DFT results

Within r²SCAN+rVV10, a slab model of the monoclinic Hf0.5Zr0.5O2 (-101) surface (P21/c, free-standing, 8 cation layers) (Hf and Zr ordered in alternating planes, 1 × (O → NH) per face per 35 Å² surface cell) (remark: not checked against measurements) is found to have a distance between cation planes 1 and 2, counting inward from the surface (average of top and bottom faces) of 1.812 Å, a distance between cation planes 2 and 3, counting inward from the surface (average of top and bottom faces) of 1.966 Å, a distance between cation planes 3 and 4, counting inward from the surface (average of top and bottom faces) of 1.991 Å and a distance between cation planes 4 and 5, counting inward from the surface (average of top and bottom faces) of 1.950 Å.
a freestanding (100)-oriented ZrO2 thin film 12 cation layers thick, cut from the ferroelectric orthorhombic Pca2_1 phase (polar c axis, bare surfaces) was studied in r²SCAN+rVV10 (remark: not checked against measurements), where its distance between cation planes 1 and 2, counting inward from the surface (average of top and bottom faces) equals 2.669 Å, its distance between cation planes 2 and 3, counting inward from the surface (average of top and bottom faces) equals 2.655 Å, its distance between cation planes 3 and 4, counting inward from the surface (average of top and bottom faces) equals 2.643 Å, its distance between cation planes 4 and 5, counting inward from the surface (average of top and bottom faces) equals 2.639 Å, its distance between cation planes 5 and 6, counting inward from the surface (average of top and bottom faces) equals 2.636 Å and its distance between cation planes 6 and 7, counting inward from the surface (average of top and bottom faces) equals 2.637 Å.
Within r²SCAN+rVV10, a freestanding (011)-oriented HfO2 thin film 6 cation layers thick, cut from the ferroelectric orthorhombic Pca2_1 phase (polar c axis, bare surfaces) (remark: not checked against measurements; it may have no barrier to the lower form; only metastable) is found to have an interplanar spacing of cation planes 1 and 2, indexed from the surface the polarization points toward of 1.708 Å, an interplanar spacing of cation planes 2 and 3, indexed from the surface the polarization points toward of 1.836 Å, an interplanar spacing of cation planes 3 and 4, indexed from the surface the polarization points toward of 1.678 Å, an interplanar spacing of cation planes 4 and 5, indexed from the surface the polarization points toward of 1.979 Å and an interplanar spacing of cation planes 5 and 6, indexed from the surface the polarization points toward of 1.481 Å.
a free-standing θ-Al2O3(100) slab (C2/m) with 8 cation layers (pristine surface, indexed using lattice parameters 11.8, 2.9 and 5.6 Å) was studied in r²SCAN+rVV10 (remark: not checked against measurements), where its distance between cation planes 1 and 2, counting inward from the surface (average of top and bottom faces) equals 2.838 Å, its distance between cation planes 2 and 3, counting inward from the surface (average of top and bottom faces) equals 2.842 Å, its distance between cation planes 3 and 4, counting inward from the surface (average of top and bottom faces) equals 2.840 Å and its distance between cation planes 4 and 5, counting inward from the surface (average of top and bottom faces) equals 2.859 Å.